Calculated properties

## In2PAs (R3m), (11-20) surface, 6.3 Å film
DFT (PBEsol) results
mean nearest-neighbour (NN) spacing: 2.567 angstrom
film thickness t from the outermost nuclear positions: 4.849 angstrom
minimum interatomic distance: 2.514 angstrom

## Ti3MoN2 (Imm2), (010) surface, 4.2 Å film
DFT (r2SCAN) results
mean nearest-neighbour (NN) spacing: 2.012 angstrom
film thickness t from the outermost nuclear positions: 2.525 angstrom
minimum interatomic distance: 1.973 angstrom

## ZrSiC2 (R3m), (11-20) surface, 8.2 Å film
DFT (r2SCAN) results
mean nearest-neighbour (NN) spacing: 1.935 angstrom
film thickness t from the outermost nuclear positions: 7.006 angstrom
minimum interatomic distance: 1.808 angstrom

## BiSbSe3 (Pnma), (100) surface, 11.6 Å thick film
DFT (PBEsol) results
mean nearest-neighbour (NN) spacing: 2.711 angstrom
film thickness t from the outermost nuclear positions: 11.03 angstrom
minimum interatomic distance: 2.587 angstrom

## chalcopyrite CuGaSe2, (110) surface, 5.9 Å thick film
DFT (PBEsol) results
mean nearest-neighbour (NN) spacing: 2.366 angstrom
film thickness t from the outermost nuclear positions: 4.552 angstrom
minimum interatomic distance: 2.332 angstrom

## Nb4C3 (R3m), (11-20) surface, 4.7 Å film
DFT (PBEsol) results
mean nearest-neighbour (NN) spacing: 2.065 angstrom
film thickness t from the outermost nuclear positions: 3.063 angstrom
minimum interatomic distance: 2.004 angstrom

## β-BFe, (001) surface, 4.0 Å thick film
DFT (PBE) results
mean nearest-neighbour (NN) spacing: 1.872 angstrom
film thickness t from the outermost nuclear positions: 2.856 angstrom
minimum interatomic distance: 1.674 angstrom

## InO3Sc (R3c), (11-20) surface, 8.2 Å thick film
DFT (PBE) results
mean nearest-neighbour (NN) spacing: 2.058 angstrom
film thickness t from the outermost nuclear positions: 7.404 angstrom
minimum interatomic distance: 1.915 angstrom

## Ge2MoSi2W (C2/m), (100) surface, 16.2 Å thick film
DFT (PBE) results
mean nearest-neighbour (NN) spacing: 2.626 angstrom
film thickness t from the outermost nuclear positions: 15.04 angstrom
minimum interatomic distance: 2.529 angstrom

## Ag3As (P63/mmc), (0001) surface, 9.6 Å film
DFT (PBE) results
mean nearest-neighbour (NN) spacing: 2.890 angstrom
film thickness t from the outermost nuclear positions: 7.188 angstrom
minimum interatomic distance: 2.877 angstrom

## Ta (Im-3m), (110) surface, 21.1 Å film
DFT (PBE) results
mean nearest-neighbour (NN) spacing: 2.838 angstrom
film thickness t from the outermost nuclear positions: 18.58 angstrom
minimum interatomic distance: 2.791 angstrom

## PtZnGa8 (C222), (010) surface, 5.8 Å film
DFT (PBE) results
mean nearest-neighbour (NN) spacing: 2.602 angstrom
film thickness t from the outermost nuclear positions: 3.025 angstrom
minimum interatomic distance: 2.600 angstrom

## ordered RuGe0.5Si0.5 (P21), (100) surface, 4.8 Å thick film
DFT (PBEsol) results
mean nearest-neighbour (NN) spacing: 2.417 angstrom
film thickness t from the outermost nuclear positions: 3.285 angstrom
minimum interatomic distance: 2.363 angstrom

## α-OSn, two-dimensional (2D) nanosheet, N = 2 layers
PBE+D3(BJ) results
mean nearest-neighbour (NN) spacing: 2.246 angstrom
vertical distance between the top and bottom atoms: 7.177 angstrom
average layer-to-layer distance: 4.823 angstrom

## N2ScY (P4/mmm), (110) surface, 11.8 Å thick film
DFT (PBE) results
mean nearest-neighbour (NN) spacing: 2.279 angstrom
film thickness t from the outermost nuclear positions: 9.548 angstrom
minimum interatomic distance: 2.157 angstrom

## gamma-MoC (P-6m2), (11-20) surface, 5.8 Å film
DFT (PBE) results
mean nearest-neighbour (NN) spacing: 2.091 angstrom
film thickness t from the outermost nuclear positions: 4.155 angstrom
minimum interatomic distance: 2.028 angstrom

## BiFeSbTe4 (R3m), two-dimensional (2D) nanosheet, 1-layer-thick film
rev-vdW-DF2 results
mean nearest-neighbour (NN) spacing: 2.927 angstrom
vertical distance between the top and bottom atoms: 10.72 angstrom
lattice parameter a: 4.204 angstrom

## ZnSiN2 (P3m1), (11-20) surface, 13.8 Å film
DFT (PBE) results
mean nearest-neighbour (NN) spacing: 1.777 angstrom
film thickness t from the outermost nuclear positions: 12.97 angstrom
minimum interatomic distance: 1.642 angstrom

## Al2NP (P3m1), (11-20) surface, 3.5 Å thick film
DFT (PBE) results
mean nearest-neighbour (NN) spacing: 1.922 angstrom
film thickness t from the outermost nuclear positions: 2.786 angstrom
minimum interatomic distance: 1.790 angstrom

## 1T-FeCl2 (P-3m1), sheet, 2 layers
rev-vdW-DF2 results
mean nearest-neighbour (NN) spacing: 2.450 angstrom
vertical distance between the top and bottom atoms: 8.703 angstrom
average layer-to-layer distance: 5.879 angstrom

## HfO4W (Cmmm), (010) surface, 10.5 Å thick film
DFT (PBE) results
mean nearest-neighbour (NN) spacing: 1.998 angstrom
film thickness t from the outermost nuclear positions: 9.528 angstrom
minimum interatomic distance: 1.913 angstrom

## SiSe2 (I-42d), (110) surface, 12.1 Å film
DFT (PBE) results
mean nearest-neighbour (NN) spacing: 2.257 angstrom
film thickness t from the outermost nuclear positions: 12.59 angstrom
minimum interatomic distance: 2.094 angstrom

## ordered In0.2Ga0.8P (Cm), (010) surface, 3.9 Å thick film
DFT (r2SCAN) results
mean nearest-neighbour (NN) spacing: 2.303 angstrom
film thickness t from the outermost nuclear positions: 2.567 angstrom
minimum interatomic distance: 2.278 angstrom

## S4VW (C2/m), two-dimensional (2D) nanosheet, N = 4 layers
PBE+D3(BJ) results
mean nearest-neighbour (NN) spacing: 2.356 angstrom
vertical distance between the top and bottom atoms: 20.79 angstrom
average layer-to-layer distance: 5.908 angstrom

## AlPt, (001) thin film, t ≈ 7 Å, outermost Al atoms replaced with Ga
DFT (PBEsol) results
mean nearest-neighbour (NN) spacing: 2.525 angstrom
vertical distance between the top and bottom atoms: 5.705 angstrom
nearest-neighbour distance from a substitution site to the rest of the slab: 2.555 angstrom

## C2ScV (R-3m), (11-20) surface, 7.7 Å thick film
DFT (PBE) results
mean nearest-neighbour (NN) spacing: 2.057 angstrom
film thickness t from the outermost nuclear positions: 6.288 angstrom
minimum interatomic distance: 1.917 angstrom

## Al2As5Ga2In (R3m), (11-20) surface, 4.1 Å thick film
DFT (PBE) results
mean nearest-neighbour (NN) spacing: 2.448 angstrom
film thickness t from the outermost nuclear positions: 2.918 angstrom
minimum interatomic distance: 2.414 angstrom

## Co2HfSi2W (Pmc21), (010) surface, 14.1 Å thick film
DFT (PBE) results
mean nearest-neighbour (NN) spacing: 2.396 angstrom
film thickness t from the outermost nuclear positions: 12.92 angstrom
minimum interatomic distance: 2.264 angstrom

## Pd2Si (P-62m), (10-10) surface, 5.6 Å thick film
DFT-LDA results
mean nearest-neighbour (NN) spacing: 2.372 angstrom
film thickness t from the outermost nuclear positions: 4.095 angstrom
minimum interatomic distance: 2.360 angstrom

## ordered GeSe0.5Te0.5 (Cm), (010) surface, 8.1 Å thick film
DFT (r2SCAN) results
mean nearest-neighbour (NN) spacing: 2.589 angstrom
film thickness t from the outermost nuclear positions: 6.247 angstrom
minimum interatomic distance: 2.475 angstrom

## Pb2SSe (P2/m), (110) surface, 3.7 Å film
DFT (PBEsol) results
mean nearest-neighbour (NN) spacing: 2.673 angstrom
film thickness t from the outermost nuclear positions: 3.135 angstrom
minimum interatomic distance: 2.547 angstrom

## ordered Cd0.5Hg0.5S (R3m), (11-20) surface, 6.2 Å thick film
DFT (PBEsol) results
mean nearest-neighbour (NN) spacing: 2.475 angstrom
film thickness t from the outermost nuclear positions: 4.486 angstrom
minimum interatomic distance: 2.448 angstrom